DFT results

compound & system & functional & remark & result \\
\hline
amorphous Ga-Zn-O with Ga:Zn = 5:1 & Ga atom (neighbours O at 1.80, 1.81, 1.84 and 1.89 Å; nearest metal Ga at 3.13 Å; 2.36 Å from the defect) at interstitial H (charge +1; as a hydroxyl; nearest metals Ga at 2.4 Å, Zn at 2.5 Å, Zn at 2.5 Å, Ga at 2.6 Å and Ga at 2.8 Å) & LAK on r²SCAN geometries & such values missed their lab check; a learned potential made the glass & C_Q (e²qQ/h) of ⁷¹Ga 17.3 MHz; electric field gradient asymmetry parameter 0.46 \\
amorphous In-Ga-O with In:Ga = 1:5 & Ga atom (bonded to 6 O; 3.71 Å from the defect) at an O vacancy holding one H (charge -1; as H on metal; the missing O was bonded to 1 In and 2 Ga; nearest metals Ga at 1.7 Å, In at 1.9 Å, Ga at 2.1 Å, Ga at 3.1 Å and Ga at 3.6 Å) & r2SCAN & such values missed their lab check; a learned potential made the glass; metals trap two of the electrons, and in HSE06 such forms are almost never as stable as charge +1 & C_Q (e²qQ/h) of ⁷¹Ga -12.5 MHz; electric field gradient asymmetry parameter 0.87 \\
amorphous indium gallium zinc oxide with an atomic ratio of In:Ga:Zn = 1:4:1 & Ga atom (bonded to 4 O at 1.83 to 1.92 Å), defect-free, quenched sample 3 & HSE06 on r²SCAN geometries & such values missed their lab check; a learned potential made the glass & C_Q (e²qQ/h) of ⁷¹Ga 13.5 MHz \\